Q: What does PBEsol ΔSCF on r2SCAN+rVV10 geometries give for a surface Zr atom (bonded to 6 O, and to O of the adsorbate; 1.7 Å below the adsorbate-free surface's top heavy atom) beside reacted acetic acid (split into C2H3O2 (on Zr) and H (on O)) on hydroxylated monoclinic ZrO2(-111), with 4.5 bridging OH per nm² (coverage 0.75 per nm²) (remark: its lab check passed, but had no case like this; other products may be lower; less sure for a transition metal in a compound)?
A: The binding energy offset of the zirconium 3d5/2 photoemission peak from the substrate's own peak is 0.14 eV.